Simulation summary

compound & space group & method & mean distance from the Sb site to its first shell of neighbours [Å] \\
\hline
monoclinic GaAlBSb$_{3}$ & Cm & HSE06 & 2.445 \\
monoclinic In$_{2}$AlSb$_{3}$ & Cm & PBEsol & 2.767 \\